First-principles data

With DFT-PBE, we obtain for ordered AlSb0.5As0.5 [P-4m2, no. 115] a volume of 27 Å³/atom.
Calculations on FePd intermetallic [R-3m, no. 166] (biaxially strained by -3% in the (0001) plane) with MEAM (force field) yield an energy relative to the unstrained cell of 29.46 meV/atom and a mean in-plane stress, positive in tension of -12.46 GPa.
Calculations on W2Se3Te [P3m1] with PBE0@PBE yield a computed smallest direct gap of 2.389 eV.
With DFT-r2SCAN, we obtain for WMo3N4 [C2/m] a shortest distance from Mo to its first shell of neighbours of 2.147 Å and a longest distance from Mo to its first shell of neighbours of 2.219 Å.
Calculations on the molybdenum rhenium sulfide MoReS6 [P4/m, no. 83] with SevenNet-l3i5 (machine-learned potential) yield a volume of 21 Å³/atom.
Calculations on FeNi3B2 [Fmm2] (+2% uniaxial strain along [010]) with PET-OMat-S (machine-learned potential) (remark: not the ground state) yield an energy relative to the unstrained cell of 3.099 meV/atom and a uniaxial stress, positive in tension of 5.438 GPa.
Calculations on NiMo intermetallic [Pm-3m, no. 221] with EAM (force field) (remark: without LO-TO splitting) yield a highest zone-center phonon of 232 cm-1.
Calculations on MnP-type PtGe with DFT-PBE yield a density of states within about 0.4 eV of the Fermi level of 0.266 states/eV per atom.
With DFT-PBE, we obtain for the cobalt palladium lead germanide Co5Pd3Pb2Ge2 [Pmm2, no. 25] (external pressure of 4.5 GPa) a lattice constant a of 4.247 Å, a lattice constant b of 5.337 Å, a lattice constant c of 7.591 Å, a density of 11.33 g/cm³, a mean distance to the nearest neighbour of 2.448 Å and a mean distance from the Pb site to its first shell of neighbours of 2.751 Å.
With DFT-PBE, we obtain for Bi2TiAlO6 [P4/mmm] (at 6 GPa) a lattice constant a of 3.856 Å, a lattice constant c of 7.685 Å, a density of 8.556 g/cm³, a mean distance to the nearest neighbour of 2.054 Å, a shortest distance from Bi to its first shell of neighbours of 2.644 Å and a longest distance from Bi to its first shell of neighbours of 2.802 Å.
Calculations on the vanadium oxide VO2 [I41/amd, no. 141] with DFT-PBE yield a density of states within about 0.2 eV of the Fermi level of 0.671 states/eV per atom, a spin polarisation near the Fermi level of 98.94 % and a largest spin moment on one atom of 1.081 μB.
With GW (G0W0@PBE), we obtain for ordered Ti0.5Zr0.5S2 [P3m1, no. 156] (uniaxially strained by -0.75% along [11-20]) a computed band gap of 0.9 eV.
Calculations on TiTaAl4 intermetallic [Amm2, no. 38] with DFT-PBE yield a computed band gap of 0.0 eV.
With DFT-PBE, we obtain for Na3H6TaO7 [R3, no. 146] (biaxially strained by +2.4% in the (0001) plane) a volume of 11 Å³/atom.
With DFT-PBEsol, we obtain for A7 Sb (biaxially strained by +1.5% in the (11-20) plane) a lattice constant a of 4.352 Å, a lattice constant c of 11.19 Å, a density of 6.690 g/cm³, a mean distance to the nearest neighbour of 2.917 Å, a shortest distance from Sb to its first shell of neighbours of 2.917 Å and a longest distance from Sb to its first shell of neighbours of 3.366 Å. As measured, unstrained Sb (alpha (grey), rhombohedral, R-3m) has a density of 6.68 g/cm³ (298 K). As measured, unstrained Sb (rhombohedral, R-3m) has a = 4.308, c = 11.274 Å (298 K).
With DFT (LDA), we obtain for the potassium cobalt fluoride KCoF3 [P4/mmm, no. 123] a magnetic moment of 0.0 μB/atom.
Calculations on InGaAl4N6 [Cm] (+0.8% biaxial strain in the (100) plane) with HSE06@PBE yield a computed smallest direct gap of 3.687 eV.
With DFT-PBE, we obtain for BeY3PS4 [P-43m] (-1.5% biaxial strain in the (001) plane) a volume of 22 Å³/atom.
Calculations on ordered Hf0.5Ti0.5O2 [I-4m2, no. 119] with DFT-PBEsol (remark: without LO-TO splitting) yield a highest zone-center phonon of 683 cm-1.
Calculations on Bi2O2Se [I4/mmm] (+1.6% biaxial strain in the (001) plane, other dimensions held) with DFT-PBEsol (remark: without LO-TO splitting) yield a highest zone-center phonon of 411 cm-1.
With PET-MAD-S 1.6 (machine-learned potential), we obtain for In3AlP3As [Pmmm] a formation energy of -0.1 eV/atom.
With revPBE+D3(BJ), we obtain for SnC3 [Pmm2] a computed band gap of 0.0 eV.
Calculations on VSnSe4 [P-3m1] with PBE+D3(BJ) (remark: doubtful: the average over energy may be far from the value at the Fermi level itself, and can even change the other way) yield a density of states within about 0.2 eV of the Fermi level of 0.432 states/eV per atom.
With DFT-PBEsol, we obtain for BN [P-6m2, no. 187] a density of states within about 0.2 eV of the Fermi level of 0.211 states/eV per atom, a mean Fermi velocity of 8.822 10⁵ m/s and an energy relative to the wurtzite structure of 2457 meV/atom.